Calculations on Ge-site As (AsGe) in Ni2YGeP in I4mm, no. 107 (1 in every 5 substituted) with r2SCAN+rVV10 yield a DOS near EF (about ±0.4 eV) of 0.450 states/eV per atom.
With r2SCAN meta-GGA, we obtain for the (10-10) facet of Zn3CuAu2Sc3 in P-62m, no. 189 (18.2 Å thick) a DOS near EF (about ±0.2 eV) of 0.699 states/eV per atom.
With DFT (PBEsol), we obtain for Al4NiPtRu2 in R-3m, no. 166 a DOS near EF (about ±0.4 eV) of 0.384 states/eV per atom.
With HSE06 hybrid DFT, we obtain for PtIr5 in P4/mmm, no. 123 a DOS near EF (about ±0.2 eV) of 0.785 states/eV per atom.
Calculations on Al2Rh in Fm-3m, no. 225 with DFT (PBEsol) yield a calculated energy gap of 0.00 eV.
With HSE06 hybrid DFT, we obtain for Te substituting for Ca in CaAl2O4 in P21/m (1 in 4) (remark: doubtful: the result may have an error that comes from the set-up or the analysis) an average distance from the dopant site to its 7 nearest neighbors of 2.531 Å.
Calculations on As-site P (PAs) (next to 2 Al and 2 B) in AlBAs2 in P-4m2, no. 115 (1 in every 16 substituted) with r2SCAN meta-GGA yield a lattice parameter along the a axis of 3.653 Å, a cell parameter along the c axis of 10.73 Å, an average distance from the dopant site to its 4 nearest neighbors of 2.210 Å and a relative change in mean atomic volume of -0.810 %.
Calculations on the (110) surface of TiIrZnGa in F-43m (6.5 Å film) with r2SCAN meta-GGA yield a work function of 4.41 eV.
Calculations on a (010)-oriented film of InTl4I5 (t ≈ 10 Å, outermost In atoms replaced with Na) with HISS yield an electron affinity χ of 2.76 eV.
Calculations on ThNa2K2O4 in C2/m, no. 12 with DFT (PBEsol) yield a volume of 18.4 Å3/atom.
Calculations on ZnAgY4 in P4/mmm, no. 123 with HSE06 hybrid DFT yield a DOS near EF (about ±0.2 eV) of 0.809 states/eV per atom.
Calculations on Mo2NbS2Se4 in Cm, no. 8 with DFT-LDA yield a DOS near EF (about ±0.2 eV) of 0.400 states/eV per atom.
With DFT (PBEsol), we obtain for the (001) facet of arsenopyrite-type FeAsTe (11.2 Å thick) a γ_surf of 1.15 J m⁻².
With BEEF-vdW, we obtain for the (100) surface of YRh2Zn4 in P42/mnm (11.0 Å film) a DOS near EF (about ±0.2 eV) of 0.358 states/eV per atom.
With DFT (PBEsol), we obtain for Rb2KVOF5 in I4mm a lattice parameter along the a axis of 6.242 Å and a cell parameter along the c axis of 8.762 Å.
With DFT (PBEsol), we obtain for VCa6SO7 in F-43m, no. 216 a DOS near EF (about ±0.4 eV) of 0.273 states/eV per atom, a spin polarisation of the electronic states near the Fermi level of 98.86 %, a highest spin moment of any atom of 0.854 μ_B and an E_mix (ref. Ca6VO8 and Ca6VS8, both Fm-3m) of 138.8 meV per atom.
Calculations on the (100) facet of In7Pd2Ca in I4/mmm, no. 139 (6.9 Å thick) with r2SCAN+SOC yield a work function of 3.98 eV.
With HISS, we obtain for the (100) facet of PdZr2Si2 in Immm, no. 71 (5.7 Å thick) a calculated energy gap of 0.00 eV.
Calculations on Rb-site Ba (BaRb) in ordered Cs0.75Rb0.25Br in I4/mmm, no. 139 (1 in every 5 substituted) with r2SCAN meta-GGA yield a lattice parameter along the a axis of 7.278 Å, a cell parameter along the c axis of 14.51 Å, an average distance from the dopant site to its 6 nearest neighbors of 3.276 Å and a relative change in mean atomic volume of 1.692 %.
Calculations on KNa7O4 in Imm2 with DFT-LDA (remark: doubtful: it includes the strain energy of another functional's geometry) yield an E_mix (ref. K2O and Na2O, both P42/mnm) of 12.78 meV per atom.
Calculations on Sn-site Sb (SbSn) in SnIn3 in I4/mmm, no. 139 (1 in every 8 substituted) with HSE06 hybrid DFT (remark: doubtful) yield a DOS near EF (about ±0.4 eV) of 0.369 states/eV per atom.
Calculations on a neutral Se-on-Pt antisite (site 1 of 5) in Pt5S4Se3Te3 in P3m1 (45-atom cell, from the pure elements) with HSE06+D3(BJ) (remark: doubtful: it includes the strain energy of another functional's geometry) yield an E_form of 2.09 eV.
With r2SCAN meta-GGA, we obtain for a neutral interstitial He atom (He_i) in Au12Ba in C2/m, no. 12 (Au-rich environment, 26 atoms per supercell) (remark: doubtful: it includes the strain energy of another functional's geometry) an E_form of 2.01 eV.
Calculations on Al-site Zn (ZnAl) (next to 8 Ni) in Al4CuNi3 in Pmmm, no. 47 (1 in every 16 substituted) with SevenNet-l3i5 (machine-learned potential) yield a substitution energy of 0.71 eV.
Calculations on the (001) facet of Mg2SiO4 in Fddd, no. 70 (13.5 Å thick) with r2SCAN meta-GGA yield a γ_surf of 1.27 J m⁻².
Calculations on Al-site Be (BeAl) (site 2 of 3) in ordered Ga0.4Al0.6P0.2As0.8 in R3m, no. 160 (1 in every 21 substituted) with PET-OMat-S (machine-learned potential) yield a substitution energy of 0.76 eV.
With MACE-MPA-0 (machine-learned potential), we obtain for Sn substituting for In in InGaBAs3 in Imm2 (1 in 5) a substitution energy of 0.33 eV.
With HSE06 hybrid DFT, we obtain for the (100) facet of Al2GaN3 in C2/m, no. 12 (18.5 Å thick) an electron affinity χ of 2.06 eV.
With HSEsol, we obtain for the (010) facet of Ga2CuAsSe2 in Cmc2_1, no. 36 (10.3 Å thick) a calculated direct gap Eg,dir of 1.602 eV.
Calculations on a nanosheet of InLiI4O12 in P-1, no. 2 (1 monolayer) with HSE06+D3 yield an energy of cleavage of 0.47 J m⁻².
Calculations on the (101) facet of PtTa in P4/mmm, no. 123 (9.2 Å thick) with HSE12s yield a DOS near EF (about ±0.2 eV) of 0.648 states/eV per atom.
Calculations on InAlGaN3 in Cc, no. 9 with HSE06 hybrid DFT yield a strong-absorption onset (α = 10 μm⁻¹) of 3.723 eV, a 589 nm reflectivity of 16.39 %, a refractive index at 589 nm of 2.361, an extinction coefficient k at 589 nm of 0.000, a refractive index at 193 nm of 2.731 and an extinction coefficient k at 193 nm of 0.870.